r2SCAN-D4/SMD//B3LYP-D4 predicts that the aqueous cleavage of the B-O bond of B(OH)F-OSi(OH)3 (a cluster model of borosilicate glass) by OH⁻ with N(CH3)4⁺ (associative reaction path, 1 M etchant as a preformed complex, 3 added explicit waters) (remark: this method missed its lab check) has a ΔG of the reactant complex vs. separated reactants (25 °C) of -36.5 kJ mol⁻¹, a G(TS1) − G(separated reactants) for B–O bond formation with H transfer at 25 °C of -13.9 kJ mol⁻¹, a free energy ΔG of the reaction intermediate referenced to infinitely separated reactants (adduct, 25 °C) of -70.9 kJ mol⁻¹, a ΔG of TS2 vs. separated reactants (B–O cleavage, 25 °C) of -18.2 kJ mol⁻¹ and a Gibbs energy ΔG of the post-reactive complex relative to the reactants at infinite separation (25 °C) of -45.1 kJ mol⁻¹.